Calculated properties

compound  case  functional  remark  l = 0 component of the spin population in the atom's PAW augmentation sphere [electrons]  p spin population ρp inside the atom's PAW sphere [electrons]
low-density a-InGaZnO4 (ρ = 4.75 g/cm³)  O atom (neighbours Ga at 1.82 Å (which has 3 O), Ga at 1.88 Å (4 O), In at 2.21 Å (5 O); 2.78 Å from the defect) at an O vacancy (charge +1; the missing O was bonded to 2 In and 1 Ga; nearest metals Ga at 1.9 Å, In at 2.0 Å, In at 2.5 Å, Ga at 3.3 Å and In at 3.7 Å)  r²SCAN  a learned potential made the glass; this form is never the stable one in HSE06  0.004  0.060